Computed values

Calculations on trimanganese silicide (P63/mmc) with PBEsol (remark: not the ground state) yield a wavenumber of the lowest-lying optical phonon at the Brillouin zone centre (negative if imaginary) of 147.0 cm-1.

With CHGNet 0.3.0 (machine-learned potential), we obtain for CuIr7 intermetallic (Fm-3m) ((001)-plane biaxial strain: -2%) a total energy per atom referenced to zero strain of 12.49 meV per atom and a mean in-plane stress (negative in compression) of -7.042 GPa.

Calculations on Ag9Al5Zn (R3) with r²SCAN yield an atomic volume of 17.9 Å^3/atom.

Calculations on HgGa4As4Se (R3m) with PET-OMAD-S+D3(BJ) (machine-learned potential) yield an atomic volume of 23.0 Å^3/atom.

With PBEsol, we obtain for TaVAl6 intermetallic (Cmmm) an atomic volume of 15.0 Å^3/atom.

Calculations on Sn3Cd2S5 (tin cadmium sulfide) (R3m) with r²SCAN+rVV10 yield a ρ of 4.851 g/cm^3, a mean nearest-neighbour distance of 2.619 Å, an a-axis lattice constant of 4.076 Å, a lattice parameter c of 52.90 Å and an avg. NN distance at the Sn site (3 neighbors) of 2.729 Å.

With rev-vdW-DF2+SOC, we obtain for K2NiCoH6 (P-3m1) a DOS within ~0.2 eV of EF of 0.346 states/eV per atom, a largest on-site spin moment of 0.685 Bohr magnetons and a maximum absolute m_orb over all atomic sites of 0.091 Bohr magnetons.

Calculations on Ni2Co3 (I4/mmm) with PBEsol+SOC yield a DOS within ~0.2 eV of EF of 1.067 states/eV per atom, a largest on-site spin moment of 1.654 Bohr magnetons and a maximum absolute m_orb over all atomic sites of 0.070 Bohr magnetons.

Calculations on double perovskite MgLa2GeO6 ((0001)-plane biaxial strain: -1%) with WC yield an average electron effective mass of 1.71 m0.

With r²SCAN, we obtain for TlIn4I5 (thallium indium iodide) (R-3m) a modulus of rigidity (Hill average) of 5.97 GPa, a Young's modulus E in the Hill approximation of 15.89 GPa, an elastic stiffness coefficient c11 of 23.74 GPa, an elastic stiffness coefficient c12 of 9.14 GPa and an elastic stiffness coefficient c13 of 14.00 GPa.

Calculations on Ge9Sn (I-4) (+1.6% biaxial strain in the (001) plane) with PET-MAD-S 1.6 (machine-learned potential) yield a total energy per atom referenced to zero strain of 3.379 meV per atom and a mean in-plane stress (negative in compression) of 1.398 GPa.

Calculations on YZrGe (yttrium zirconium germanide) (P4/nmm) with MACE-MPA-0 (machine-learned potential) yield a modulus of rigidity (Hill average) of 46.04 GPa, a Young's modulus E in the Hill approximation of 115.5 GPa, an elastic stiffness coefficient c11 of 126.3 GPa, an elastic stiffness coefficient c12 of 74.60 GPa, an elastic stiffness coefficient c13 of 41.18 GPa and an elastic stiffness coefficient c33 of 140.7 GPa.

Calculations on Ti2MnFeCu2Al2 (P-4m2) with PBEsol yield a heat of formation of -0.28 eV per atom.

Calculations on CaIn2O4 (I4/mmm) with TASK yield an average electron effective mass of 0.28 m0.

Calculations on CoPtF6 (R-3) with B3LYP yield a largest on-site spin moment of 2.736 Bohr magnetons.

Calculations on rock-salt indium mononitride (Fm-3m) with WC yield a DOS within ~0.2 eV of EF of 0.047 states/eV per atom.

With r²SCAN, we obtain for LiAgCuTaTe4 (P222) an atomic volume of 31.5 Å^3/atom.

Calculations on MgAl2HfO6 (R3) with PBEsol yield a calculated minimum direct band gap of 5.182 eV.

Calculations on RuFeP2 (ruthenium iron phosphide) (P21/m) with PBEsol yield an atomic volume of 12.1 Å^3/atom.

Calculations on MgZnO2 (magnesium zinc oxide) (Cm) ((001)-plane biaxial strain: +1.6%) with PBEsol yield an average electron effective mass of 0.25 m0.

With r²SCAN+rVV10, we obtain for GeBi2Sb2S7 (P3m1) an average electron effective mass of 0.24 m0.

Calculations on GaAl4PAs4 (R3m) (on the lattice of InAl4PAs4) with HSE06 yield a calculated minimum direct band gap of 1.991 eV.

With GW (G0W0@r²SCAN), we obtain for C5FeO5 (C2/c) (+2% biaxial strain in the (001) plane) a calculated minimum direct band gap of 6.439 eV.

With HSE06, we obtain for HTT La2NiO4 (+1.5% axial strain in the [001] direction) (remark: not the ground state) a total magnetic moment per atom of 0.29 μB/atom.